[HISS] vacancy on the Ga site near the interface of Al2SiO5 and GaN (0001), d = 6.1 Å from interface 1 into GaN, (0001) Ga-face of GaN abutting Al2SiO5, NN: 4 N (remark: one site in one model; shallow levels aren't counted; the defect moves or rebonds away from this site; a broken-symmetry spin state): stable charge with the Fermi level at the VBM of GaN = 4 e, stable charge with the Fermi level at the CBM of GaN = -3 e
[HISS] N vacancy with 2 H atoms added near the interface between Al2O3 and GaN(0001), 1.5 Å inside GaN from interface 1, Al2O3/GaN on the (0001) Ga face (remark: one site in one model; shallow levels aren't counted; the passivant doesn't stay bonded at the defect; the defect moves or rebonds away from this site; includes a wider rearrangement of the stack; its depth differs with its charge): stable charge with the Fermi level at the VBM of GaN = 5 e, stable charge with the Fermi level at the CBM of GaN = -1 e
[r²SCAN] an Al vacancy near the interface of pseudomorphic Al0.25Ga0.75N on GaN(0001), 4.2 Å into the Al0.25Ga0.75N from interface 1, the Ga face, (0001), of GaN against Al0.25Ga0.75N, at a site bonded to 4 N (remark: one site in one model; shallow levels aren't counted; the defect moves or rebonds away from this site): stable charge with the Fermi level at the VBM of GaN = 3 e, stable charge with the Fermi level at the CBM of GaN = -3 e
[TASK] vacant N site near the boundary between Si3N4 and GaN(1-100), site in the amorphous Si3N4 film, 5.2 Å off interface 2, CN = 3 (Si) (remark: one site in one model; shallow levels aren't counted; its rebonding leaves an atom further out short of a bond): stable charge with the Fermi level at the VBM of GaN = 3 e, stable charge with the Fermi level at the CBM of GaN = 1 e
[HSE] Ga dangling bond (backed by three N) after Cl addition, near the SiO2/GaN(1-100) interface, GaN side of interface 1, d = 0.6 Å (remark: one site in one model; shallow levels aren't counted; a lower structure may be missing; the passivant also bonds to other atoms; its depth differs with its charge): stable charge with the Fermi level at the VBM of GaN = 2 e, stable charge with the Fermi level at the CBM of GaN = 0.00 e